Co4Pt3Mn2 (space group C2/m), -3.6% biaxial strain in the (001) plane by optPBE-vdW -> density of states within about 0.2 eV of the Fermi level 1.562 states/eV per atom, spin polarisation near the Fermi level 10.36 %, largest spin moment on one atom 2.490 μB
Hf6 Mo1 Si1 (space group Pm-3, cubic) by PET-OMAD-S (machine-learned potential) (remark: without LO-TO splitting) -> top optical phonon 215 cm⁻¹
Ag3 Cd1 (space group P6_3/mmc, hexagonal), (0001)-plane biaxial strain: +0.75% by CHGNet 0.3.0 (machine-learned potential) -> volume 19 Å³ per atom
Ge1 Mg6 O8 (space group Fm-3m, cubic) by WC -> mean electron mass 0.36 electron masses
Mo5Cr (space group C2/m), +0.5% uniaxial strain along [010] by DFT (PBEsol) -> density of states within about 0.2 eV of the Fermi level 0.655 states/eV per atom, energy relative to the unstrained cell 0.445 meV/atom, uniaxial stress, positive in tension 2.004 GPa
Au1 Li2 Sb1 (space group F-43m, cubic), +1.5% uniaxial strain parallel to [110] by LAK -> density of states within about 0.2 eV of the Fermi level 0.063 states/eV per atom, energy relative to the unstrained cell 0.394 meV/atom, uniaxial stress, positive in tension 0.484 GPa
CdSiP2 (cadmium silicon diphosphide) (space group I-42d, tetragonal), -0.8% uniaxial strain parallel to [110] by r²SCAN0+SOC -> calculated smallest direct gap 2.840 eV [observed: unstrained CdSiP2 (chalcopyrite, I-42d): smallest direct gap 2.75 eV (300 K, electroreflectance)]
CdZn2Te3 (space group P3m1) by HSE06 hybrid DFT -> calculated smallest direct gap 1.676 eV